First-principles data

WAlO4 [Cmmm], Si substituting for O (next to 1 Al and 2 W), 25% Si / r2SCAN meta-GGA / cell length a 6.389 Å / unit-cell parameter b 8.151 Å / lattice parameter c 2.766 Å / average of the 3 shortest interatomic distances from the doping site 2.550 Å / per-atom volume change ΔV/V$_0$ 21.29 %
Pt$_8$Sb [I4/mmm], point defect V$_{\mathrm{Pt}}^{0}$ (next to 11 Pt and 1 Sb), 27-atom cell, Sb-rich growth conditions / GGA-PBEsol / formation energy 0.91 eV
CeTeCl [P4/nmm], (100) surface, 4.4 Å film / r2SCAN meta-GGA / ionization potential (IP) 4.48 eV
copper(II) tantalate [P-1], point defect Hf$_{\mathrm{Ta}}$, 1 in every 8 substituted / GGA-PBEsol (remark: not the ground state) / total magnetization of the cell 3 μB / highest spin moment of any atom 0.528 μB